Simulation summary

With HSE06, we obtain for Si-site C in β-silicon nitride (net spin 0 μB at charge 0 and 1 μB at charge -1) (remark: one charge is never the lowest (negative U); such values missed their lab check) a relaxation energy (charge 0, from the geometry of charge -1) of 1.68 eV, a Huang Rhys factor (charge 0, from the geometry of charge -1) of 21, an effective phonon energy (charge 0, along the 0/-1 configuration coordinate) of 75 meV, an effective phonon energy (charge -1, along the 0/-1 configuration coordinate) of 41 meV and an emission width at 0 K (hole capture at charge -1) of 0.48 eV.

Calculations on Zr on Ga's site in zinc-blende GaAs [F-43m] (charge 0, spin 1/2, about D2 symmetry, nucleus: Ga with 4 As at 2.44 to 2.45 Å, 8.04 Å from the atom with the most spin, mean of 4 alike) with PBEsol on HSE06 geometries yield a net spin on the atom (in its Voronoi cell) of 0.002 electrons.

Calculations on an O vacancy in amorphous In-Sb oxide (In:Sb = 5:1) with HISS (remark: a learned potential made the glass; leaves out levels buried in the valence band; some of its traps are shallow in r2SCAN, and may ionise in a larger cell) yield a standard deviation over sites of the filled Kohn-Sham defect level (charge 0) of 0.50 eV.

With DD-r2SCAN, we obtain for Zn-site Ag in zinc-blende ZnSe [#216] (in its lowest form at each charge) (remark: not checked against measurements) a transition level above valence band (0/-1) of 0.53 eV, a pressure coefficient of the transition level's height above the valence band (0/-1) of 3 meV/GPa and a pressure coefficient of the transition level's depth below the conduction band (0/-1) of 67 meV/GPa. When ZnSe (F-43m) is measured, the defect level above the valence band is 431 meV (for Ag, acceptor).

With r²SCAN, we obtain for the W-O pair (W on Ru's site and interstitial O) in Ru [P63/mmc] (96-site supercell) (remark: not checked against measurements; the interaction reaches far, so further shells and periodic images may matter) a binding energy (of the most stable configuration found, positive if they attract) of 0.378 eV.

With transition-state theory on r2SCAN+rVV10, we obtain for an O adatom on Nb(110) (remark: this method missed its lab check on barriers) a rate per path of hopping in the easiest direction (25 °C) of 920 s⁻¹, a rate per path of hopping in the easiest direction (100 °C) of 90000 s⁻¹, a rate per path of hopping in the easiest direction (250 °C) of 1.6e+07 s⁻¹ and a rate per path of hopping in the easiest direction (400 °C) of 3e+08 s⁻¹.

With r2SCAN+rVV10, we obtain for scandium and vanadium co-doped tetragonal-phase HfO2 (P42/nmc), at 9.38% and 9.38% of cation sites, respectively (stress-free, one quasi-random Hf26Sc3V3O64 cell) (remark: the tetragonal cell is distorted, and is tetragonal only on average) a mean Bader charge of Sc of 2.14 e, a mean Bader charge of Hf of 2.74 e, a mean Bader charge of V of 2.33 e and a mean Bader charge of O of -1.32 e.

With HSE06, we obtain for a germanium monovacancy near the interface of HfO2 with the (001) face of germanium (1.8 Å into the Ge from interface 1, the upper (001) face of Ge against HfO2, at a site bonded to 4 Ge) (remark: one site in one model; the defect moves or rebonds away from this site) a net spin moment (charge state +2) of 0.00 μB and a shortest distance across the vacancy, Ge-Ge (charge state +2) of 3.38 Å.

With DD-PBE0 on HSE06 geometries, we obtain for Si-site B complexed with Hf-site Y in zircon-type hafnium orthosilicate (charge -1, spin 1/2, about Cs symmetry, nucleus: O with 1 Si at 1.63 Å and 2 Hf at 2.12 to 2.24 Å, 4.56 Å from the atom with the most spin, mean of 2 alike) (remark: the sign means little, as η is near 1) a quadrupole coupling eQVzz/h of ¹⁷O of -2.79 MHz.

Calculations on a Ga atom (bonded to 5 O; 3.36 Å from the defect) at interstitial H (charge -1; as H on metal; nearest metals Ga at 1.6 Å, Ga at 2.2 Å, Ga at 2.6 Å, In at 2.8 Å and Ga at 3.1 Å) in non-crystalline In-Ga oxide of metal composition In:Ga = 1:2 with r²SCAN (remark: such values missed their lab check; a learned potential made the glass; usually not the lowest form at this charge) yield a quadrupole coupling C_Q of ⁷¹Ga of 20.8 MHz and a field-gradient asymmetry η of 0.16.

Calculations on the reaction Si-O + H2 → Si-H + H-O of one molecule with one Si-O bond in amorphous SiOₓ with x = 1.75 (modelled as Si40O70) (at one 1.63 Å bond picked for a low product, with the attacked Si bonded to 4 O, and the leaving O to 2 Si at an angle of 139° to the bond) with PBE0-D3(BJ) on r2SCAN+rVV10 geometries (remark: not checked against measurements; the glass is a bond-switching model) yield an energy of the molecule beside the bond before it reacts (relative to the free gas and the empty glass) of -0.13 eV.

With r²SCAN, we obtain for an O atom (bonded to 2 In and 1 Ga; 2.76 Å from the defect) at interstitial H (charge -1; as H on metal; nearest metals Zn at 1.7 Å, In at 1.8 Å, Zn at 2.8 Å, Ga at 3.1 Å and In at 3.2 Å) in a-In–Ga–Zn–O with cation ratio In:Ga:Zn = 3:1:1 (remark: such values missed their lab check; a learned potential made the glass; usually not the lowest form at this charge) a quadrupole coupling C_Q of ¹⁷O of 5.72 MHz and a field-gradient asymmetry η of 0.29.